Simulation summary

When a NbPt2/Si(110) Schottky contact is calculated with DFT-r2SCAN, the interfacial energy is -0.37 J m⁻². We ran DFT-r2SCAN on a PdCu/AlN(0001) Schottky contact and found that its interfacial energy is 2.36 J m⁻². We ran DFT-r2SCAN on an YGa2/Ga2AsP(001) Schottky contact and found that its interfacial energy is 0.27 J m⁻². When a RhPb2/AlAs(001) Schottky contact is calculated with DFT-r2SCAN, the interfacial energy is 0.61 J m⁻². We ran DFT-r2SCAN on a Pd2As/GaN(000-1) Schottky contact and found that its interfacial energy is 1.76 J m⁻². When an Au3Cu/6H-SiC(0001) Schottky contact is calculated with DFT-r2SCAN, the interfacial energy is 1.22 J m⁻². When an Y2In/SiGe(001) Schottky contact is calculated with DFT-r2SCAN, the interfacial energy is -1.07 J m⁻². We ran DFT-r2SCAN on a TiAl3/diamond(001) Schottky contact and found that its interfacial energy is 3.41 J m⁻².